Computed values

r²SCAN run on yttrium phosphide YP2 (P21/c, #14) finished: formation energy = -1.21 eV per atom